Q: What does hybrid DFT (HSE06) give for the (100) facet of Al2IrTi (space group I-4m2) (film 11.7 angstroms in thickness) (remark: doubtful: it includes the strain energy of another functional's geometry)?
A: The γ_surf is 1.95 J/m².

Q: What does r2SCAN+D3(BJ)+SOC give for the (11-20) facet of AlAuTi (space group P63/mmc) (film 6.6 angstroms in thickness) (remark: doubtful: it includes the strain energy of another functional's geometry)?
A: The γ_surf is 2.10 J/m².

Q: What does r2SCAN+D3(BJ) give for the (110) facet of In3PdSc4 (space group P4/mmm) (film 9.3 angstroms in thickness) (remark: doubtful: it includes the strain energy of another functional's geometry)?
A: The γ_surf is 1.34 J/m².

Q: What does hybrid DFT (HSE06) give for the (100) facet of ordered In0.25Ga0.75 (space group I4/mmm) (film 8.1 angstroms in thickness) (remark: doubtful: it includes the strain energy of another functional's geometry)?
A: The γ_surf is 0.51 J/m².

Task: estimate the DFT (LDA) result for the (110) surface of BaCd (space group Pm-3m) (14.7 Å film) (remark: doubtful: it includes the strain energy of another functional's geometry).
Answer: γ_surf 0.53 J/m²

Task: estimate the DFT (PBEsol) result for the (110) facet of CuNiScMg (space group F-43m) (film 6.6 angstroms in thickness).
Answer: γ_surf 1.39 J/m²

Task: estimate the DFT (PBEsol) result for the (110) surface of AgCu5 (space group P4/mmm) (7.5 Å film).
Answer: γ_surf 1.58 J/m²

Q: What does DFT (r2SCAN) give for the (100) facet of MoAgLiO4 (space group I-4) (film 12.6 angstroms in thickness)?
A: The γ_surf is 0.33 J/m².

Task: estimate the hybrid DFT (HSE06) result for the (010) facet of CdPb3SSe3 (space group Cm) (film 4.2 angstroms in thickness).
Answer: γ_surf 0.14 J/m²

Task: estimate the DFT (r2SCAN) result for the (100) surface of CaIrGa3 (space group I4mm) (4.2 Å film).
Answer: γ_surf 1.02 J/m²

Q: What does MACE-MPA-0 (machine-learned potential) give for the (100) surface of CsLiI2 (space group P4/nmm) (11.0 Å film)?
A: The γ_surf is 0.12 J/m².

Q: What does r2SCAN+SOC give for the (100) surface of Ti3Zn2Ga (space group Cmmm) (5.9 Å film) (remark: doubtful: it includes the strain energy of another functional's geometry)?
A: The γ_surf is 1.84 J/m².

Task: estimate the MS-PBEl result for the (010) facet of AuSb (space group Pnma) (film 7.6 angstroms in thickness) (remark: doubtful: it includes the strain energy of another functional's geometry).
Answer: γ_surf 0.54 J/m²

Q: What does PET-OMat-S (machine-learned potential) give for the (11-20) surface of Ta2NbCN2 (space group P3m1) (5.9 Å film)?
A: The γ_surf is 2.64 J/m².

Task: estimate the DFT (PBEsol) result for the (11-20) facet of ordered Ga0.75Al0.25P0.25Sb0.75 (space group P3m1) (film 8.4 angstroms in thickness).
Answer: γ_surf 0.48 J/m²

Task: estimate the MS1 result for the (010) facet of ordered CdS0.5Te0.5 (space group Pmc21) (film 15.0 angstroms in thickness) (remark: doubtful: it includes the strain energy of another functional's geometry).
Answer: γ_surf 0.23 J/m²

Task: estimate the vdW-DF3-opt1 result for the (110) surface of V3Ru2 (space group P4/mmm) (8.4 Å film) (remark: doubtful: it includes the strain energy of another functional's geometry).
Answer: γ_surf 2.90 J/m²

Q: What does DFT (r2SCAN) give for the (110) facet of ordered Ga0.7Al0.3 (space group C2/m) (film 7.7 angstroms in thickness)?
A: The γ_surf is 0.54 J/m².

Task: estimate the hybrid DFT (HSE06) result for the (010) facet of CoNb2Si2 (space group C2/m) (film 5.5 angstroms in thickness) (remark: doubtful: it includes the strain energy of another functional's geometry).
Answer: γ_surf 3.02 J/m²

Q: What does EAM (force field) give for the (110) facet of Cu3Ag7 (space group P4mm) (film 6.0 angstroms in thickness)?
A: The γ_surf is 1.10 J/m².

Task: estimate the DFT (PBEsol) result for the (11-20) facet of MoCrCN (space group P3m1) (film 4.2 angstroms in thickness).
Answer: γ_surf 2.92 J/m²

Q: What does DFT (PBEsol) give for the (11-20) facet of AuV4AsN2 (space group P-6m2) (film 6.0 angstroms in thickness)?
A: The γ_surf is 2.08 J/m².

Q: What does MACE-MPA-0 (machine-learned potential) give for the (010) facet of NiRhMg2Sb2 (space group Ibam) (film 18.6 angstroms in thickness)?
A: The γ_surf is 0.41 J/m².

Task: estimate the DFT (r2SCAN) result for the (010) facet of Ga2PdLaSi (space group Imm2) (film 12.6 angstroms in thickness).
Answer: γ_surf 1.17 J/m²

Task: estimate the DFT (PBEsol) result for the (10-10) facet of SnPtY (space group P-62m) (film 6.4 angstroms in thickness).
Answer: γ_surf 1.45 J/m²

Task: estimate the BEEF-vdW result for the (100) facet of Mo5Ta3 (space group I4mm) (film 11.2 angstroms in thickness) (remark: doubtful: it includes the strain energy of another functional's geometry).
Answer: γ_surf 2.89 J/m²

Task: estimate the DFT (r2SCAN) result for the (100) facet of Zn2RuY (space group I4/mmm) (film 8.0 angstroms in thickness).
Answer: γ_surf 1.37 J/m²

Q: What does hybrid DFT (HSE06) give for the (010) facet of WTiO5 (space group Cm) (film 3.8 angstroms in thickness)?
A: The γ_surf is 0.50 J/m².

Task: estimate the DFT (r2SCAN) result for the (0001) surface of Bi3Se3O (space group P63/m) (15.1 Å film).
Answer: γ_surf 0.18 J/m²

Task: estimate the DFT (PBEsol) result for the (110) surface of RuCo4Ni3 (space group Pmm2) (6.1 Å film).
Answer: γ_surf 2.47 J/m²

Q: What does HSEsol give for the (110) surface of HfCoNiIn (space group F-43m) (4.4 Å film) (remark: doubtful: it includes the strain energy of another functional's geometry)?
A: The γ_surf is 2.14 J/m².

Q: What does DFT (r2SCAN) give for the (100) surface of CaNi2Ga2 (space group P4/nmm) (4.1 Å film)?
A: The γ_surf is 1.08 J/m².